Calculations on YbCmO4 [R-3m] with r²SCAN yield an Yb magnetic moment of -0.96 μ_B and a Cm magnetic moment of 5.51 μ_B.
Calculations on Na2 Np1 O6 Pa1 [P2_1/c] with r²SCAN yield a Np magnetic moment of 1.79 μ_B.
With r²SCAN, we obtain for Fe3 Rh4 Si1 [I4/mmm] a Rh magnetic moment of 0.70 μ_B and a Si magnetic moment of -0.03 μ_B.
Calculations on Fe2 Ga1 Ni6 [C2/m] with r²SCAN yield a Fe magnetic moment of 3.05 μ_B and a Ga magnetic moment of -0.04 μ_B.
Calculations on Np1 O8 Rb1 S2 [P2_1/c] with r²SCAN yield a Np magnetic moment of 3.55 μ_B.
Calculations on Al2 La3 Ni1 O9 [P-3m1] with r2SCAN+U yield a Ni magnetic moment of 1.19 μ_B.
With r²SCAN, we obtain for Ba6 H8 S1 [R-3] a Ba magnetic moment of 0.04 μ_B.
With r²SCAN, we obtain for Ag1 C1 Y2 [P2_1/m] an Ag magnetic moment of 0.06 μ_B and a C magnetic moment of -0.05 μ_B.
With r²SCAN, we obtain for In2 Sc5 Ti1 [Amm2] a Ti magnetic moment of 1.64 μ_B.
With r²SCAN, we obtain for Au1 Fe2 Pd6 [C2/m] a Fe magnetic moment of 3.53 μ_B and an Au magnetic moment of 0.06 μ_B.
Calculations on Pu1 S3 Tl1 Zn1 [Cmcm] with r2SCAN+rVV10 yield a Pu magnetic moment of 4.73 μ_B.
With r2SCAN+U, we obtain for Ba4 K1 Np3 O12 [R-3] a Np magnetic moment of 1.71 μ_B.
Calculations on K3 Mn2 O8 [C2/m] with r2SCAN+U yield a Mn magnetic moment of 0.49 μ_B.
Calculations on Ce1 Cl5 Sc1 [P2_1/m] with r2SCAN+U yield a Ce magnetic moment of 1.19 μ_B and a Sc magnetic moment of 0.38 μ_B.
Calculations on Co1 O4 Pt1 [P2_1/c] with r2SCAN+U yield a Co magnetic moment of 0.12 μ_B and a Pt magnetic moment of 0.24 μ_B.
With r2SCAN+rVV10, we obtain for C22H24CuN4O4 [P-1] a Cu magnetic moment of 0.65 μ_B.